According to r²SCAN+rVV10 with HSE06 band edges, the Ir(110)/ML α-In2Se3 (tetrahedral In down) junction (remark: the sheet didn't stay whole; this method failed a lab check: a barrier's change between two contacts, against spectra) has an electron Schottky barrier of 0.046 eV and a hole Schottky barrier of 1.491 eV.

According to r²SCAN with HSE06 band edges, the Cu3Se2/Ge(110) interface (remark: this method failed its lab check) has an electron Schottky barrier of 0.67 eV and a hole Schottky barrier of -0.02 eV.

According to r²SCAN+rVV10 with HSE06 band edges, a tetragonal TiAlN2(110) [rock salt (100)]/orthorhombic Sr2Si(001) stack (remark: this method failed a lab check: a barrier's change between two metals on one substrate) has an electron Schottky barrier of 0.14 eV and a hole Schottky barrier of 0.65 eV.

At the r²SCAN+rVV10 with HSE06 band edges level, Ni(111)/SrMoO4(112) shows an electron Schottky barrier of 0.98 eV.

According to r²SCAN with HSE06 band edges, the CoGa/Si(110) interface (remark: this method failed its lab check) has an electron Schottky barrier of 0.63 eV and a hole Schottky barrier of 0.49 eV.

According to r²SCAN with HSE06 band edges, the NiGa/diamond(111) interface (remark: this method failed its lab check) has an electron Schottky barrier of 4.50 eV and a hole Schottky barrier of 0.80 eV.

At the r²SCAN with HSE06 band edges level, the Er/ZnTe(001) interface (remark: this method failed a lab check: a barrier's change between two contacts on one III–V crystal; this method failed a lab check: a barrier's change between two nitrides or other such compounds on Si or Ge; 4f levels left out) shows an electron Schottky barrier of 0.77 eV and a hole Schottky barrier of 1.19 eV.

According to r²SCAN+rVV10 with HSE06 band edges, Au(001)/diamond-structured C(110) has an electron Schottky barrier of 3.82 eV.

At the r²SCAN with HSE06 band edges level, NbH2 on F-terminated diamond(110) (remark: this method failed its lab check) shows an electron Schottky barrier of 0.89 eV and a hole Schottky barrier of 4.41 eV.

At the r²SCAN with hybrid band edges level, an amorphous Al0.6Hf0.4O1.46N0.16/GaN gate stack (remark: a learned potential made the glass; this method failed a lab check: barrier for electrons) shows a conduction band offset (Al0.6Hf0.4O1.46N0.16 minus GaN) of 2.243 eV.

According to r²SCAN+rVV10 with HSE06 band edges, a hexagonal ZrTe(11-20)/cubic CeO2(111) stack (remark: this method failed a lab check: a barrier's change between two metals on one substrate) has an electron Schottky barrier of 0.70 eV and a hole Schottky barrier of 2.77 eV.

According to r²SCAN+rVV10 with HSE06 band edges, Co(0001)/baddeleyite-structured ZrO2(−111) has an electron Schottky barrier of 1.58 eV.

At the r²SCAN with hybrid band edges level, amorphous Hf0.8Sc0.2O1.9 on InGaSb2 (remark: a learned potential made the glass; this method failed its lab check) shows a conduction band offset (Hf0.8Sc0.2O1.9 minus InGaSb2) of 2.948 eV and a valence band offset (barrier for holes from InGaSb2 into Hf0.8Sc0.2O1.9) of 3.164 eV.

At the r²SCAN with HSE06 band edges level, the Al/F-terminated diamond(110) interface (remark: this method failed its lab check) shows an electron Schottky barrier of 0.75 eV and a hole Schottky barrier of 4.54 eV.

At the r²SCAN+rVV10 with HSE06 band edges level, Pm-3m YbIn(110) on Fm-3m Mg2Ge(110) (remark: this method failed a lab check: a barrier's change between two metals on one substrate) shows an electron Schottky barrier of -0.03 eV and a hole Schottky barrier of 0.45 eV.

According to r²SCAN+rVV10 with HSE06 band edges, a cubic ZrW2(110)/rhombohedral GeTe(11-20) stack (remark: this method failed a lab check: a barrier's change between two metals on one substrate) has an electron Schottky barrier of 0.51 eV.

At the r²SCAN+rVV10 with HSE06 band edges level, a rhombohedral MoB2(01-12)/trigonal Rb2PtC2(10-10) stack (remark: this method failed a lab check: a barrier's change between two metals on one substrate) shows an electron Schottky barrier of 0.22 eV and a hole Schottky barrier of 1.27 eV.

At the r²SCAN with HSE06 band edges level, the Yb3Si5/SiGe(001) interface shows an electron Schottky barrier of 0.31 eV and a hole Schottky barrier of 0.73 eV.

As measured, the interface of GaN with Al2O3 has a conduction band offset of 2.16 eV (Al2O3's edge is the higher). According to r²SCAN with hybrid band edges, an amorphous Al2O3/GaN gate stack (remark: a learned potential made the glass; this method failed a lab check: barrier for electrons) has a conduction band offset (Al2O3 minus GaN) of 2.528 eV.

At the r²SCAN+rVV10 with HSE06 band edges level, P63/mmc AuSn(10-10) on I-42d CuInS2(101) (remark: this method failed a lab check: a barrier's change between two metals on one substrate) shows an electron Schottky barrier of 0.39 eV and a hole Schottky barrier of 0.80 eV.

According to r²SCAN+rVV10 with HSE06 band edges, a cubic NdSe(100)/cubic ScF3(100) stack (remark: this method failed a lab check: a barrier's change between two metals on one substrate; 4f levels left out) has an electron Schottky barrier of 0.78 eV and a hole Schottky barrier of 8.02 eV.

According to r²SCAN with HSE06 band edges, NiAs on ZnO(0001) (remark: this method failed its lab check) has an electron Schottky barrier of -1.10 eV and a hole Schottky barrier of 3.60 eV.

According to r²SCAN+rVV10 with HSE06 band edges, a cubic Cu(100)/orthorhombic NdScO3(101) stack (remark: this method failed a lab check: a barrier's change between two metals on one substrate; 4f levels left out) has an electron Schottky barrier of 3.08 eV and a hole Schottky barrier of 3.04 eV.

According to r²SCAN with HSE06 band edges, the Sn/CdZnTe2(001) interface (remark: this method failed a lab check: a barrier's change between two contacts on one III–V crystal; this method failed a lab check: a barrier's change between two nitrides or other such compounds on Si or Ge) has an electron Schottky barrier of 0.63 eV and a hole Schottky barrier of 0.85 eV.